First-principles data

| crystal | symmetry | system | method | remark | ²⁹Si principal hyperfine coupling constant (smallest in magnitude) [MHz] | intermediate-magnitude principal value of the ²⁹Si hyperfine tensor [MHz] | silicon-29 hyperfine interaction along the principal axis of strongest coupling [MHz] |
|---|---|---|---|---|---|---|---|
| diamond cubic silicon | No. 227 | indium on a lattice site, charge 0, spin 1/2, about Cs symmetry, nucleus: Si with 4 Si at 2.35 to 2.36 Å, 3.71 Å from the atom with the most spin, mean of 2 alike | HSE | the cell is far too small for this state; the isotropic part lacks core polarization | -1.12 | -1.41 | -14.7 |